First-principles data

Formula & Symmetry & System & Method & Nearest-neighbour Ru–P distance, charge state +1 [Å] & Magnitude of the Ru displacement from its lattice site for defect charge +1 [Å] & Nearest-neighbour Ru–P distance, charge state 0 [Å] & Magnitude of the Ru displacement from its lattice site for defect charge 0 [Å] & Nearest-neighbour Ru–P distance, charge state -1 [Å] & Magnitude of the Ru displacement from its lattice site for defect charge -1 [Å] \\
\hline
Ga₃AlP₄ & P4̄3m & Ru-for-Al substitution, atomically ordered alloy & DD-RSH-CAM & 2.26 & 0.01 & 2.27 & 0.12 & 2.30 & 0.00 \\